DFT results

near-interface In_As in the HfO$_{2}$/In-terminated InAs(001) system, 1.1 Å into the InAs from interface 2, the lower cation-terminated (001) face of InAs against HfO2, at a site bonded to 4 In
functional: HISS
remark: one site in one model; includes a wider rearrangement of the stack; not converged with the cell's size; the same calculation in HSE06 missed its lab check
transition level above valence band of InAs (+4/+2): 0.53 eV
transition level above valence band of InAs (+2/0): 0.42 eV

As vacancy near the Al$_{2}$O$_{3}$/In-terminated InAs(001) interface, 2.0 Å into the InAs from interface 1, the upper cation-terminated (001) face of InAs against Al$_{2}$O$_{3}$, site bonded to 4 In
functional: HSE06 hybrid DFT
remark: one site in one model; one charge is only metastable; a nearby site is lower; a lower state of another sort isn't counted; includes a wider rearrangement of the stack; the defect moves or rebonds away from this site; not converged with the cell's size; a charge may be bound only by the small cell; this method missed its lab check
transition level above valence band of InAs (+1/0): 1.11 eV
transition level below conduction band of InAs (+1/0): -0.86 eV
transition level above valence band of amorphous Al2O3 (+1/0): 3.45 eV
transition level below conduction band of amorphous Al2O3 (+1/0): 1.98 eV